Formula, System, Method, Remark, Quadrupole coupling C_Q of ⁶⁷Zn [MHz]
low-density a-InGaZnO4 (ρ = 4.75 g/cm³), "Zn atom (bonded to 4 O at 1.94 to 2.04 Å), defect-free, quenched sample 7", HSE06 on r2SCAN geometries, such values missed their lab check; a learned potential made the glass, 16.2